Computed values

Pd₅SiSn(001) (space group P4/mmm), outermost layer PdSn, subsurface 2 Pd
functional: r2SCAN
work function: 4.32 eV